PdSi, (100) thin film, around 11 Å in thickness by DFT (r2SCAN) → density of states within about 0.2 eV of the Fermi level 0.388 states/eV per atom